1. GaN, (Fe_Ga–F_N) defect complex, charge +1, Cs symmetry: HSE06 at r²SCAN's lattice average F–Ga bond length over 3 bonds to the defect F 2.102 Å